First-principles data

## CoCu (C2/m), (100) surface, slab thickness = 16.4 Å
PET-OMat-S (machine-learned potential) results
surface energy: 1.76 J/m²